DFT results

Mg3H4O5 (P-3m1), +2% uniaxial strain along [1-100], other dimensions held by rev-vdW-DF2 → mh* (harmonic average over directions) 1.353 m₀, total energy per atom referenced to zero strain 1.556 meV/atom, applied uniaxial stress (σ > 0 for tension) 3.531 GPa
defect chalcopyrite HgGa2S4, +1% equibiaxial strain in (001) by GGA-PBEsol (remark: without LO-TO splitting) → highest Γ-point phonon frequency 355 cm-1
Cd1 Mg1 Se4 Zn2 (No. 156), fixed MgCdZn2S4 cell by GGA-PBE → average distance from each atom to its closest neighbor 2.410 Å, average nearest-neighbor distance at the 4-coordinate Se site 2.443 Å
Mo1 Nb1 S8 Sn2 (No. 25), +0.75% equibiaxial strain in (010) by PBE+D3(BJ) → electronic density of states near the Fermi level (within about 0.4 eV) 0.422 states/eV per atom, total energy per atom referenced to zero strain 0.857 meV/atom, avg. in-plane stress (+ = tension) 1.084 GPa
La4Al3FeO12 (Im-3m), -1.2% biaxial strain in the (001) plane by GGA-PBE → magnetic moment 0.1 Bohr magnetons per atom
epsilon-FeSi-type NiSi, -1.6% equibiaxial strain in (001) by PET-MAD-S 1.6 (machine-learned potential) → total energy per atom referenced to zero strain 0.291 meV/atom, avg. in-plane stress (+ = tension) -0.049 GPa
SnSi7 (P-43m), +1% uniaxial strain along [110] by PBEsol+SOC (remark: doubtful: the gap is so narrow that the bands may be crossed or inverted) → theoretical direct gap Eg,dir 0.040 eV
As2 Ca1 V2 (No. 164), -0.75% equibiaxial strain in (0001) by GGA-PBE → electronic density of states near the Fermi level (within about 0.2 eV) 0.468 states/eV per atom, total energy per atom referenced to zero strain 1.341 meV/atom, avg. in-plane stress (+ = tension) -1.403 GPa
Ba1 Hf4 O12 Pb1 Sr2 (No. 139), -0.5% equibiaxial strain in (001) by PET-OMat-S (machine-learned potential) → total energy per atom referenced to zero strain 0.832 meV/atom, avg. in-plane stress (+ = tension) -1.874 GPa
Ba2 O3 Sr1 (No. 164) by SevenNet-l3i5 (machine-learned potential) → arithmetic mean of the Voigt and Reuss shear moduli 39.49 GPa, E_VRH 100.3 GPa, elastic stiffness constant C11 122.2 GPa, elastic stiffness constant C12 46.51 GPa, elastic stiffness constant C13 46.98 GPa, elastic stiffness constant C33 131.8 GPa
Ga1 Ni12 Ti3 (No. 187) by GGA-PBE → largest atomic spin magnetic moment 0.000 μ_B
ScAl3O6 (R32), R32 order with 50% unlike pairs by GGA-PBEsol → calculated density 3.944 g/cm³, average distance from each atom to its closest neighbor 1.910 Å, cell parameter a 4.922 Å, unit-cell edge length c 26.71 Å
C1 N5 Ta6 (No. 10) by GGA-PBEsol → volume per atom 11 A^3/atom
RuO4 (C2/c), -1.5% biaxial strain in the (100) plane by r²SCAN+D3(BJ) → theoretical direct gap Eg,dir 2.619 eV
ordered Sc0.5Al0.5N (No. 123) by HSE → theoretical E_gap 1.9 eV
Cs2SiF6 (Fm-3m), on the lattice of Rb2SiF6 by GGA-PBE (remark: doubtful) → lowest zone-center optical phonon frequency (negative if imaginary) 78.71 cm-1